First-principles data

1,5-cyclooctadiene adsorbed as an adlayer on Rh(111) (1.01 nm² cell, cod: 1,5-cyclooctadiene) was studied in RPBE//rev-vdW-DF2 (remark: not checked against measurements; at best metastable in rev-vdW-DF2; a forced packing, past saturation), where its mean adsorption energy per adsorbate at 5.0 per nm² (negative values mean binding) equals 3.89 eV.
Within optB88-vdW//rev-vdW-DF2, the NH₃ overlayer on ScSi(010) (mixed Sc/Si termination, c < a < b) (surface cell area 1.16 nm²) (remark: not checked against measurements) is found to have a mean adsorption energy per adsorbate at 0.9 per nm² (negative values mean binding) of -1.05 eV and a mean adsorption energy per adsorbate at 3.4 per nm² (negative values mean binding) of -1.01 eV.
NO overlayer on CsCl-structured RuSi(110) with both Ru and Si exposed (surface cell area 0.97 nm²) was studied in rev-vdW-DF2 (remark: not checked against measurements; at best metastable in rev-vdW-DF2; lies above a mixture of thinner and denser layers in rev-vdW-DF2), where its mean adsorption energy per adsorbate at 13.4 per nm² (negative values mean binding) equals -0.96 eV and its mean adsorption energy per adsorbate at 14.4 per nm² (negative values mean binding) equals -0.95 eV.
Within optB88-vdW//rev-vdW-DF2, PF₃/PtSi(011), Si-terminated (axes b < a < c) (surface cell area 1.58 nm²) (remark: not checked against measurements; lies above a mixture of thinner and denser layers in rev-vdW-DF2) is found to have a mean adsorption energy per adsorbate at 1.3 per nm² (negative values mean binding) of -0.32 eV, a mean adsorption energy per adsorbate at 1.9 per nm² (negative values mean binding) of -0.32 eV, a mean adsorption energy per adsorbate at 2.5 per nm² (negative values mean binding) of -0.46 eV, a mean adsorption energy per adsorbate at 3.2 per nm² (negative values mean binding) of -0.48 eV, a mean adsorption energy per adsorbate at 3.8 per nm² (negative values mean binding) of -0.52 eV and a mean adsorption energy per adsorbate at 4.4 per nm² (negative values mean binding) of -0.49 eV.
an adlayer of cod on Al-terminated θ-CuAl2(001) (1.83 nm² cell, cod: 1,5-cyclooctadiene) was studied in RPBE//rev-vdW-DF2 (remark: not checked against measurements; the surface itself rearranges; at best metastable in rev-vdW-DF2; a forced packing, past saturation), where its mean adsorption energy per adsorbate at 4.4 per nm² (negative values mean binding) equals 2.31 eV.
1,5-cyclooctadiene adsorbed as an adlayer on Ir(111) (1.61 nm² cell, cod: 1,5-cyclooctadiene) was studied in r2SCAN+rVV10//rev-vdW-DF2 (remark: not checked against measurements; a forced packing, past saturation), where its mean adsorption energy per adsorbate at 3.7 per nm² (negative values mean binding) equals -1.55 eV, its mean adsorption energy per adsorbate at 4.3 per nm² (negative values mean binding) equals -0.79 eV and its mean adsorption energy per adsorbate at 5.0 per nm² (negative values mean binding) equals 0.82 eV.
an adlayer of CO on W(110) (1.14 nm² cell) was studied in optB88-vdW//rev-vdW-DF2 (remark: a forced packing, past saturation; lies above a mixture of thinner and denser layers in rev-vdW-DF2), where its mean adsorption energy per adsorbate at 15.8 per nm² (negative values mean binding) equals -1.32 eV.
Within rev-vdW-DF2, an adlayer of NH3 on Si-terminated TiSi(210) (axes b < c < a) (0.97 nm² cell) (remark: not checked against measurements) is found to have a mean adsorption energy per adsorbate at 1.0 per nm² (negative values mean binding) of -1.20 eV, a mean adsorption energy per adsorbate at 2.1 per nm² (negative values mean binding) of -1.13 eV, a mean adsorption energy per adsorbate at 3.1 per nm² (negative values mean binding) of -1.06 eV, a mean adsorption energy per adsorbate at 4.1 per nm² (negative values mean binding) of -1.01 eV, a mean adsorption energy per adsorbate at 5.1 per nm² (negative values mean binding) of -0.83 eV and a mean adsorption energy per adsorbate at 6.2 per nm² (negative values mean binding) of -0.71 eV.
Within RPBE//rev-vdW-DF2, an overlayer of NO on Si-terminated HfSi(210) (b < c < a setting) (surface cell area 1.07 nm²) (remark: not checked against measurements; the surface itself rearranges) is found to have a mean adsorption energy per adsorbate at 11.2 per nm² (negative values mean binding) of -1.30 eV.
Within RPBE//rev-vdW-DF2, an overlayer of CH₃ on Si-terminated MnP-type RhSi(011) (axes b < a < c) (surface cell area 1.58 nm²) (remark: not checked against measurements; a forced packing, past saturation) is found to have a mean adsorption energy per adsorbate at 11.4 per nm² (negative values mean binding) of -1.01 eV.
the platinum (111) surface with adsorbed AlCl (surface cell area 1.29 nm²) was studied in RPBE//rev-vdW-DF2 (remark: not checked against measurements), where its mean adsorption energy per adsorbate at 12.4 per nm² (negative values mean binding) equals -1.90 eV.
Within r2SCAN+rVV10//rev-vdW-DF2, an adlayer of CH₃ on the Si termination of NiSi₂(111) (surface cell area 1.15 nm²) (remark: not checked against measurements; may be far too high, as forms that rebuild the surface were set aside) is found to have a mean adsorption energy per adsorbate at 10.4 per nm² (negative values mean binding) of -1.94 eV.